DFT results

Compound	Symmetry	Method	Result
CdZnHg2STe3	Amm2	Stillinger-Weber (force field)	transverse elastic wave velocity in the polycrystal 1.662 km s⁻¹; elastic-constant Debye temperature T_D 178.4 K
NbV2Cr21	C2/m	MACE-MPA-0 (machine-learned potential)	transverse elastic wave velocity in the polycrystal 3.863 km s⁻¹; elastic-constant Debye temperature T_D 557.0 K
Ba2ZnBiSb	Cmc21	PET-OMat-S (machine-learned potential)	transverse elastic wave velocity in the polycrystal 1.588 km s⁻¹; elastic-constant Debye temperature T_D 156.1 K
LuSc3Ge4	Cm	PET-OMat-S (machine-learned potential)	transverse elastic wave velocity in the polycrystal 3.033 km s⁻¹; elastic-constant Debye temperature T_D 369.0 K
Ba3Sr2CaO6	C2	MACE-MPA-0 (machine-learned potential)	transverse elastic wave velocity in the polycrystal 2.635 km s⁻¹; elastic-constant Debye temperature T_D 326.4 K
IrNiCu2Ag3	Cm	MACE-MPA-0 (machine-learned potential)	transverse elastic wave velocity in the polycrystal 1.640 km s⁻¹; elastic-constant Debye temperature T_D 225.0 K
AgCuIn2Te2S2	Fmm2	PET-MAD-S 1.6 (machine-learned potential)	transverse elastic wave velocity in the polycrystal 1.728 km s⁻¹; elastic-constant Debye temperature T_D 192.6 K
Cu2Ag4Au2Al	Cm	EAM (force field)	transverse elastic wave velocity in the polycrystal 1.828 km s⁻¹; elastic-constant Debye temperature T_D 244.1 K
Au3TaSeS3	R3m	r²SCAN	transverse elastic wave velocity in the polycrystal 1.564 km s⁻¹; elastic-constant Debye temperature T_D 174.1 K
W3Ta2MoAl2	Pm	GGA-PBEsol	transverse elastic wave velocity in the polycrystal 3.019 km s⁻¹; elastic-constant Debye temperature T_D 399.3 K
Cs2LiAgBr2Cl2	Pmm2	GGA-PBEsol	transverse elastic wave velocity in the polycrystal 1.154 km s⁻¹; elastic-constant Debye temperature T_D 123.0 K; m_h* (harmonic average over directions) 1.219 m_0
CoRh3Cu4Al8	Imm2	PET-OMat-S (machine-learned potential)	transverse elastic wave velocity in the polycrystal 3.486 km s⁻¹; elastic-constant Debye temperature T_D 487.8 K